DFT results

Task: estimate the DFT (LDA) result for B4As3P in P-43m.
Answer: Poisson's ratio (Voigt–Reuss–Hill average) 0.151, empirically predicted hardness H_V 21.32 GPa, longitudinal wave speed c_L in a polycrystal 8.413 km/s, isotropic aggregate V_S 5.392 km/s and Debye temperature Θ_D from the average sound velocity 754.3 K